First-principles data

Calculations on gaseous SnMe3(dmae) (name: (2-dimethylaminoethoxo)trimethyltin) with G0W0@ωB97X-D3(BJ)//ωB97X-D3(BJ) (remark: not checked against measurements) yield a binding energy of the occupied level numbered 14 from the HOMO, degenerate sets counted once of 15.3 eV, a binding energy of the occupied level numbered 15 from the HOMO, degenerate sets counted once of 16.0 eV, a binding energy of the occupied level numbered 16 from the HOMO, degenerate sets counted once of 16.5 eV, a binding energy of the occupied level numbered 17 from the HOMO, degenerate sets counted once of 19.2 eV, a binding energy of the occupied level numbered 18 from the HOMO, degenerate sets counted once of 20.9 eV and a binding energy of the occupied level numbered 19 from the HOMO, degenerate sets counted once of 21.7 eV. Calculations on gaseous Sb(vinyl)Cl2 (name: dichloro(vinyl)antimony) with G0W0@ωB97X-D3(BJ)//ωB97X-D3(BJ) (remark: not checked against measurements) yield a binding energy of the occupied level numbered 14 from the HOMO, degenerate sets counted once of 25.4 eV. Calculations on gaseous BCl2(NMe2) (name: dichloro(dimethylamino)borane) with G0W0@ωB97X-D3(BJ)//ωB97X-D3(BJ) (remark: not checked against measurements) yield a binding energy of the occupied level numbered 14 from the HOMO, degenerate sets counted once of 21.9 eV, a binding energy of the occupied level numbered 15 from the HOMO, degenerate sets counted once of 23.6 eV, a binding energy of the occupied level numbered 16 from the HOMO, degenerate sets counted once of 25.0 eV, a binding energy of the occupied level numbered 17 from the HOMO, degenerate sets counted once of 25.8 eV and a binding energy of the occupied level numbered 18 from the HOMO, degenerate sets counted once of 29.0 eV. Calculations on gaseous Zn(OH)(hfac) (name: (hexafluoroacetylacetonato)(hydroxo)zinc) with G0W0@ωB97X-D3(BJ)//ωB97X-D3(BJ) (remark: not checked against measurements) yield a binding energy of the occupied level numbered 14 from the HOMO, degenerate sets counted once of 17.3 eV, a binding energy of the occupied level numbered 15 from the HOMO, degenerate sets counted once of 17.5 eV, a binding energy of the occupied level numbered 16 from the HOMO, degenerate sets counted once of 17.7 eV, a binding energy of the occupied level numbered 17 from the HOMO, degenerate sets counted once of 17.9 eV, a binding energy of the occupied level numbered 18 from the HOMO, degenerate sets counted once of 17.9 eV and a binding energy of the occupied level numbered 19 from the HOMO, degenerate sets counted once of 18.1 eV. Calculations on gaseous SnF(hmds) (name: (bis(trimethylsilyl)amido)fluorotin) with G0W0@ωB97X-D3(BJ)//ωB97X-D3(BJ) (remark: not checked against measurements) yield a binding energy of the occupied level numbered 14 from the HOMO, degenerate sets counted once of 14.7 eV, a binding energy of the occupied level numbered 15 from the HOMO, degenerate sets counted once of 15.0 eV, a binding energy of the occupied level numbered 16 from the HOMO, degenerate sets counted once of 16.1 eV, a binding energy of the occupied level numbered 17 from the HOMO, degenerate sets counted once of 16.3 eV, a binding energy of the occupied level numbered 18 from the HOMO, degenerate sets counted once of 21.9 eV and a binding energy of the occupied level numbered 19 from the HOMO, degenerate sets counted once of 22.3 eV. With G0W0@ωB97X-D3(BJ)//ωB97X-D3(BJ), we obtain for gaseous Se(iPr)2 (name: diisopropylselenium) (remark: not checked against measurements) a binding energy of the occupied level numbered 14 from the HOMO, degenerate sets counted once of 21.4 eV, a binding energy of the occupied level numbered 15 from the HOMO, degenerate sets counted once of 22.5 eV, a binding energy of the occupied level numbered 16 from the HOMO, degenerate sets counted once of 25.0 eV and a binding energy of the occupied level numbered 17 from the HOMO, degenerate sets counted once of 25.5 eV. Calculations on gaseous TeCl(NEt2) (name: chloro(diethylamido)tellurium) with G0W0@ωB97X-D3(BJ)//ωB97X-D3(BJ) (remark: not checked against measurements) yield a binding energy of the occupied level numbered 14 from the HOMO, degenerate sets counted once of 18.3 eV, a binding energy of the occupied level numbered 15 from the HOMO, degenerate sets counted once of 20.7 eV, a binding energy of the occupied level numbered 16 from the HOMO, degenerate sets counted once of 20.7 eV, a binding energy of the occupied level numbered 17 from the HOMO, degenerate sets counted once of 23.2 eV, a binding energy of the occupied level numbered 18 from the HOMO, degenerate sets counted once of 24.5 eV and a binding energy of the occupied level numbered 19 from the HOMO, degenerate sets counted once of 24.6 eV. With G0W0@ωB97X-D3(BJ)//ωB97X-D3(BJ), we obtain for gaseous InMe2(OSiMe3) (name: dimethyl(trimethylsiloxo)indium) (remark: not checked against measurements) a binding energy of the occupied level numbered 14 from the HOMO, degenerate sets counted once of 24.2 eV, a binding energy of the occupied level numbered 15 from the HOMO, degenerate sets counted once of 24.6 eV and a binding energy of the occupied level numbered 16 from the HOMO, degenerate sets counted once of 28.4 eV. With G0W0@ωB97X-D3(BJ)//ωB97X-D3(BJ), we obtain for gaseous Sb(vinyl)3 (name: trivinylantimony) (remark: not checked against measurements) a binding energy of the occupied level numbered 14 from the HOMO, degenerate sets counted once of 24.3 eV.